DFT results

DFT-PBEsol predicts that the indium aluminum oxide InAlO3 (R-3c) has a bulk modulus B0 of 197 GPa.